Crystal & Space group & Case & experiment & Functional & Remark & Result \\
\hline
intermetallic SrNbIr(100) surface & P4/nmm & t$_{film}$ = 9.1 Å & - & r2SCAN+D3(BJ) & - & electron work function 3.21 eV \\
SnPtO4 & Cmmm & (010) surface, 9.9 Å film & - & MS0 & doubtful: it includes the strain energy of another functional's geometry & surface energy σ 1.23 J/m^2 \\
calcium iridium boride (Ca$_3$Ir$_2$B) & C2/c & (110) surface plane, t$_{film}$ = 12.2 Å & - & r2SCAN meta-GGA & - & electron work function 2.91 eV \\
titanium vanadium oxide (TiVO$_4$) & C2/m & - & - & DFT (PBEsol) & without LO-TO splitting & highest phonon wavenumber at q = 0 (without LO–TO splitting) 820 1/cm \\
Y4N2Te3 & C2/m & (010) surface, 4.0 Å film & - & HSEsol & - & calculated lowest direct bandgap 2.909 eV \\
intermetallic CaMgIn(001) surface & Pnma & t$_{film}$ = 8.7 Å & - & r2SCAN meta-GGA & - & calculated band gap 0.00 eV \\
tetragonal barium titanate & - & - & a = 3.992, c = 4.036 Å (tetragonal, bulk), density 6.02 g/cm³ (perovskite) & HSE06 hybrid DFT & - & lattice constant a 3.951 Å; lattice constant c 4.132 Å; density ρ 6.003 g/cc; average nearest-neighbour interatomic distance 2.069 Å; avg. distance from Ti to its 6 NNs 2.011 Å \\
ScSeS(110) surface & P$\bar{1}$ & t$_{film}$ = 11.5 Å & - & HISS & - & calculated lowest direct bandgap 2.691 eV \\